DFT results

Q: What does DD-RSH-CAM give for Ge on As's site in Al8SbAs7 [F-43m] (an ordered alloy, on the 24g site with 4 Al neighbours at a mean 2.47 Å) (remark: this charge state isn't settled)?
A: The distance between Ge and its nearest neighbor Al in the +1 charge state is 2.48 angstrom and the magnitude of the Ge displacement from its lattice site for defect charge +1 is 0.21 angstrom.